Calculated properties

| compound | case | theory | IAO charge on La [e] | intrinsic atomic orbital charge on the oxalate ligand [e] | average H2O ligand charge (IAO) [e] | intrinsic atomic orbital (IAO) charge of the most positive hydrogen [e] |
|---|---|---|---|---|---|---|
| aqueous-phase [La(C2HO4)(H2O)7]2+ | capped square antiprismatic, singlet, ligand bound by 2 carboxyl O, protonated at carboxyl O; ligand, in any protonation state: oxalate | ωB97M-V/SMD//B3LYP-D4 with no outer waters | 1.72 | -0.68 | 0.14 | 0.438 |